{"compound": "Hf2NbFe8Al", "space_group": "R3m", "method": "r2SCAN", "shear modulus [GPa]": 91, "Young's modulus [GPa]": 228}
{"compound": "full-Heusler BiAuSr2", "method": "r2SCAN", "density [g/cm³]": 7.63, "energy above competing phases [meV/atom]": 37, "cohesive energy [eV/atom]": 3.30}